Calculations on gaseous WH2Cl4 (name: tetrachlorodihydridotungsten) with binary-encounter-Bethe (BEB) theory on Hartree-Fock orbitals with an ωB97M-V threshold (remark: not checked against measurements; Hartree-Fock's electronic state may differ from DFT's) yield a maximum total electron ionization cross section σ_max of 16.7 Å² and an electron energy at the ionization cross section maximum of 72 eV.
Calculations on the reaction MoCl5 → MoCl4* + Cl* at a full inhibitor layer of 1,3-diisopropylimidazol-2-ylidene (bound by IiPr → C9H15N2* + ½ H2; 1.3 per nm²) on W (110), bare (1.48 nm² supercell, gas pressure 10 Pa) with transition-state theory on optB88-vdW//r2SCAN+rVV10 (remark: not checked against measurements; an unconfirmed saddle; the inhibitors move aside, over an unknown barrier; with estimated vibrations) yield an Arrhenius activation energy of the reaction from the adsorbed state at 400 °C of 0.16 eV, a log10[k(400 °C)/s⁻¹] for the adsorbed precursor state reacting of 12.0 and a log10 of the reaction probability at 400 °C of 0.0.